DFT results

TM predicts that InAl3N2P2 (P3m1) has an electronic density of states near the Fermi level (within about 0.4 eV) of 0.123 states/eV per atom. SCAN+rVV10 predicts that an As substitutional on Si (As_Si) in CaCo2SiGe (I4mm) (1 in every 5 substituted) has an electronic density of states near the Fermi level (within about 0.4 eV) of 0.434 states/eV per atom. r2SCAN+SOC predicts that a neutral Hf vacancy (8-fold site) in Hf3Rh4In (R-3m) (32-atom cell) has an electronic density of states near the Fermi level (within about 0.4 eV) of 0.645 states/eV per atom. PBEsol gives a neutral Rh vacancy (V_Rh) in Ca2Rh (I4/mcm) (cell size N_atoms = 24) an electronic density of states near the Fermi level (within about 0.4 eV) of 0.578 states/eV per atom. HSE06 gives a neutral Ta vacancy in TiTa2Mo5 (I4/mmm) (32-atom cell) an electronic density of states near the Fermi level (within about 0.4 eV) of 0.669 states/eV per atom. r2SCAN predicts that a neutral Y vacancy (15-fold site) in Y5Sb3 (P63/mcm) (32-atom cell) has an electronic density of states near the Fermi level (within about 0.4 eV) of 0.753 states/eV per atom. r2SCAN gives a La substitutional on Y (La_Y) in cubic double perovskite Ba2YMoO6 (1 in every 4 substituted) an electronic density of states near the Fermi level (within about 0.4 eV) of 0.397 states/eV per atom. r2SCAN+SOC gives a neutral H interstitial in SrMgCu2Si2 (P-3m1) (24-atom cell) an electronic density of states near the Fermi level (within about 0.4 eV) of 0.338 states/eV per atom.